When AlBa$_2$SbSe$_5$ (Cmc2$_1$, No. 36) is calculated with r²SCAN+rVV10, the rms vibrational amplitude of Sb in the a direction at 298 K is 0.135 Å, the rms displacement of Sb along the b axis at 298 K is 0.111 Å, the r.m.s. amplitude of thermal vibration of Sb along the c-axis at T = 298 K is 0.141 Å, the rms vibrational amplitude of Se in the a direction at 298 K is 0.109 Å, the rms displacement of Se along the b axis at 298 K is 0.116 Å and the r.m.s. amplitude of thermal vibration of Se along the c-axis at T = 298 K is 0.116 Å.

When BeGeAsP (Cc, No. 9) is calculated with DFT (r2SCAN), the rms vibrational amplitude of As in the a direction at 298 K is 0.074 Å, the rms displacement of As along the b axis at 298 K is 0.074 Å, the r.m.s. amplitude of thermal vibration of As along the c-axis at T = 298 K is 0.074 Å, the rms vibrational amplitude of P in the a direction at 298 K is 0.075 Å, the rms displacement of P along the b axis at 298 K is 0.075 Å and the r.m.s. amplitude of thermal vibration of P along the c-axis at T = 298 K is 0.074 Å.

When Zr$_2$FeS$_4$ (Cm, No. 8) is calculated with DFT (r2SCAN), the rms vibrational amplitude of S in the a direction at 298 K is 0.081 Å, the rms displacement of S along the b axis at 298 K is 0.081 Å and the r.m.s. amplitude of thermal vibration of S along the c-axis at T = 298 K is 0.081 Å.

When silver(I) arsenate (Ag$_3$AsO$_4$) (R3c, No. 161) is calculated with DFT (r2SCAN), the r.m.s. amplitude of thermal vibration of Ag along the c-axis at T = 298 K is 0.164 Å, the u$_{rms}$ of Ag perpendicular to c at 298 K is 0.170 Å, the r.m.s. amplitude of thermal vibration of As along the c-axis at T = 298 K is 0.108 Å, the u$_{rms}$ of As perpendicular to c at 298 K is 0.112 Å, the r.m.s. amplitude of thermal vibration of O along the c-axis at T = 298 K is 0.136 Å and the u$_{rms}$ of O perpendicular to c at 298 K is 0.143 Å.